Task: estimate the r²SCAN-D4//PBE0-D3(BJ) result for the gas-phase reaction Mo(OEt)5 → Mo(OH)(OEt)4 + C2H4 (remark: not checked against measurements).
Answer: one-step activation enthalpy at 298 K 223.7 kJ/mol

Task: estimate the ωB97M-V//PBE0-D3(BJ) result for the gas-phase reaction Ta(NEt)(OiPr)3 → Ta(NEt)H(OiPr)2 + Me2CO (remark: not checked against measurements; the saddle lies below the separated products).
Answer: one-step activation enthalpy at 298 K 182.7 kJ/mol, Gibbs activation energy of the one-step reaction at 298 K and 1 bar 182 kJ/mol, Gibbs activation energy of the one-step reaction at 500 K and 1 bar 181 kJ/mol and Gibbs activation energy of the one-step reaction at 700 K and 1 bar 181 kJ/mol

Task: estimate the ωB97M-V//PBE0-D3(BJ) result for the gas-phase reaction AlCl2(OiPr) → AlCl2(OH) + propene (remark: not checked against measurements).
Answer: one-step activation enthalpy at 298 K 246.2 kJ/mol, Gibbs activation energy of the one-step reaction at 298 K and 1 bar 242 kJ/mol, Gibbs activation energy of the one-step reaction at 500 K and 1 bar 240 kJ/mol and Gibbs activation energy of the one-step reaction at 700 K and 1 bar 237 kJ/mol

Q: What does PW6B95-D3(BJ)//ωB97X-D3(BJ) give for the gas-phase reaction HfI4 + SiF(OH)(OSiH3)2 → Hf(OSiF(OSiH3)2)I3 + HI (second reactant: a molecular model of a silanol beside a fluoride; surface modeled: silica) (remark: not checked against measurements; another of the model's groups binds in the highest saddle, which may lie too low)?
A: The singlet TS enthalpy relative to isolated reactants (T = 298 K) is -13.3 kJ/mol.

Q: What does r²SCAN-D4//ωB97X-D3(BJ) give for the gas-phase oxidative addition Rh(MeCp) + H2O → RhH(MeCp)(OH) (remark: the same calculation in ωB97M-V missed its lab check on activation energies)?
A: The singlet TS enthalpy relative to isolated reactants (T = 298 K) is -21.6 kJ/mol.

Q: What does CCSD(T)//ωB97X-D3(BJ) give for the gas-phase reaction Al(CH3)3 + HI → Al(CH3)2I + CH4 (remark: the same calculation in ωB97M-V missed its lab check on activation energies; its basis overbinds saddles with such heavy atoms, so the barrier is probably too low)?
A: The singlet TS enthalpy relative to isolated reactants (T = 298 K) is 4.0 kJ/mol.

Q: What does ωB97M-V//ωB97X-D3(BJ) (ωB97X-V for some structures) give for the gas-phase reaction Ru(C6H6) + Si(OH)(NH2)3 → RuH(OSi(NH2)3)(C6H6) (second reactant: a molecular model of a silanol on nitride; surface modeled: silicon nitride) (remark: not checked against measurements; another of the model's groups binds in the highest saddle, which may lie too low)?
A: The ΔH‡ (298 K, triplet path, vs. separated reactants) is 10.7 kJ/mol.

Q: What does r²SCAN-D4//PBE0-D3(BJ) give for the gas-phase reaction Al(Me-amd)(C2H5)2 → AlH(Me-amd)(C2H5) + C2H4 (Me-amd: N,N'-dimethylacetamidinate) (remark: the same calculation in ωB97M-V missed its lab check on main-group barriers)?
A: The ΔH‡(298 K), single step is 185.6 kJ/mol.

Task: estimate the r²SCAN-D4//ωB97X-D3(BJ) result for the gas-phase reaction MoF6 + cyclo[NHSiH2NHSiH2] → Mo(cyclo[NSiH2NHSiH2])F5 + HF (second reactant: a molecular model of a silazane ring of two Si; surface modeled: silicon nitride) (remark: not checked against measurements; a structure keeps a stray imaginary mode).
Answer: singlet TS enthalpy relative to isolated reactants (T = 298 K) 53.9 kJ/mol

Q: What does PBE0-D3(BJ) give for the gas-phase reaction Lu(OEt)3 → Lu(OH)(OEt)2 + C2H4 (remark: not checked against measurements)?
A: The one-step activation enthalpy at 298 K is 271.8 kJ/mol and the one-step entropy change on activation at 298 K and 1 bar is 1 J/(mol K).

Task: estimate the CCSD(T)//ωB97X-D3(BJ) result for the gas-phase abstraction reaction of TiCl4 with CH3 to give TiCl3 and CH3Cl (remark: the same calculation in ωB97M-V missed its lab check on activation energies; its basis overbinds saddles with such heavy atoms, so the barrier is probably too low).
Answer: enthalpy of the doublet transition state relative to the separated reactants at 298 K 45.7 kJ/mol

Task: estimate the ωB97M-V//PBE0-D3(BJ) result for the gas-phase reaction Si(OtBu)4 + NH3 → Si(NH2)(OtBu)3 + tBuOH (remark: not checked against measurements; the barrier from the reactants' complex may be much higher).
Answer: enthalpy of activation at 298 K (one step, relative to separated reactants) 164.3 kJ/mol, ΔG^‡ at 298 K, 1 bar for one step, referenced to isolated reactants 211 kJ/mol, ΔG^‡ at 500 K, 1 bar for one step, referenced to isolated reactants 242 kJ/mol and ΔG^‡ at 700 K, 1 bar for one step, referenced to isolated reactants 272 kJ/mol